Task: estimate the PET-OMat-S (machine-learned potential) result for Ni3Cu3Sn2 in Pmm2, #25.
Answer: compression modulus 137 GPa

Q: What does Stillinger-Weber (force field) give for Cd4Zn2S3Se3 in P3m1, #156?
A: The compression modulus is 65 GPa.

Q: What does GGA-PBE give for GeSb in Fm-3m (on the lattice of SnSb)?
A: The compression modulus is 21 GPa.

Task: estimate the optB88-vdW result for TiSSe in P3m1, #156 (at the lattice parameters of HfSSe).
Answer: compression modulus 17 GPa

Task: estimate the GGA-PBE result for Mg3ZnO4 in R-3m, #166.
Answer: compression modulus 155 GPa

Task: estimate the PET-OMat-S (machine-learned potential) result for Pd2InSb in P4/mmm, #123.
Answer: compression modulus 104 GPa

Task: estimate the PET-OMat-S (machine-learned potential) result for Ni3Ag3Sn2 in Pmm2, #25.
Answer: compression modulus 103 GPa

Task: estimate the PET-MAD-S 1.6 (machine-learned potential) result for Ta2Nb3C2N3 in Amm2.
Answer: compression modulus 259 GPa